Calculations on a (1 0 0)-oriented Li2 Ra1 S4 Si1 surface (space group I-42m, no. 121) (13.2 Å thick film) with r2SCAN meta-GGA yield an electron affinity of 2.91 eV.
With r²SCAN+rVV10, we obtain for S substituting for O (next to 1 Cr) in CrIn2SbO8 (space group Cmmm) (1 in 16) a net spin magnetization integrated over the cell of 2 Bohr magnetons and a highest spin magnetic moment among all atomic sites of 1.433 Bohr magnetons.